Computed values

1. Co6Ge2B (011) (Amm2, #38): r2SCAN meta-GGA O adsorption energy (r2SCAN) 0.01 eV, N adsorption energy (r2SCAN) -0.08 eV, E_ads(N) − E_ads(O) (r2SCAN) -0.085 eV
2. GeSi7 (P-43m, #215): QSGW with the vertex Eg (QSGW with vertex corrections) 1.17 eV, minimum direct band gap from QSGW with vertex corrections 1.17 eV
3. LiRhAl2 (110) (Fm-3m, #225), sites: 1: RPA, on RPBE's structures E_ads(H) from the RPA -0.35 eV
4. MgTi5N6 (C2/m): r2SCAN, for its lowest face surface formation energy per unit area 1.44 J/m2, electron work function 2.65 eV
5. HfRu15 (P-6m2, #187), no spin: r2SCAN meta-GGA volume 14 Å³/atom
6. HfW15B16 (C2, #5): r2SCAN meta-GGA bulk modulus B 348 GPa
7. Mg2Cd3Se5 (I-4m2): G0W0 from r2SCAN (with r2SCAN's spin-orbit coupling added) theoretical lowest direct G₀W₀ quasiparticle gap including SOC 2.58 eV, lowest direct bandgap relative to the fundamental bandgap (one-shot GW with spin-orbit interaction) 0.00 eV
8. Ti3NbP3 (Pm-3m, #221): r2SCAN meta-GGA net spin moment 0.3 μB per atom
9. KCd2Ge2 (I4/mmm): r2SCAN meta-GGA crystal density 5.59 g/cc, signed distance to the hull of all other phases (positive above) 9 meV per atom, cohesive energy 2.29 eV/atom, density of states at the Fermi energy 0.24 per eV per atom
10. FePd2Au (P4/mmm, #123), neutral vacancy on the Au sublattice (V_Au), Au-rich: r2SCAN meta-GGA defect formation energy 1.2 eV
11. Hf2NbB6 (P6/mmm): r2SCAN meta-GGA bulk modulus B 268 GPa
12. Mg2CdZnSe4 (I-42m): HSE06 hybrid DFT HSE06 Raman shift of the most intense line above 50 cm⁻¹ 67 cm⁻¹, HSE06-calculated scattering efficiency S of the strongest Raman band above 50 cm⁻¹ 129.1 10⁻⁹ per cm and steradian, HSE06 Raman efficiency summed over all non-longitudinal modes above 50 cm⁻¹ 253.3 10⁻⁹ per cm and steradian, area of the most intense Raman band as a percentage of the total spectral area (HSE06) 51 %, ω_max(Γ) in HSE06 without LO-TO splitting 291 cm⁻¹
13. Ba2Sn3S8 (31-1) (C2/m, #12): r2SCAN meta-GGA surface formation energy 0.3 J/m2
14. TiNbAs (Pnma): r2SCAN meta-GGA crystal density 7.16 g/cc, signed distance to the hull of all other phases (positive above) -12 meV per atom, cohesive energy 5.47 eV/atom, density of states at the Fermi energy 0.49 per eV per atom
15. Cu2ZnSiTe4 (I-4): the study of doping limits (r2SCAN+rVV10, against HSE06's band edges) p-type Fermi level limit above Ev -0.11 eV, n-type dopability limit below the conduction-band minimum (CBM) 0.85 eV, lower of the two doping limits, each measured into the gap from its band edge -0.11 eV
16. Rb5YO4 (Pbca): r2SCAN meta-GGA net spin moment 0.0 μB per atom